Calculated properties

## Al2O9SnSr3 (P-3m1), neutral V_Sr (site 2 of 2), 45-atom supercell, referenced to the pure elements
r2SCAN-L results
remark: doubtful: it includes the strain energy of another functional's geometry
ΔEf: 9.2 eV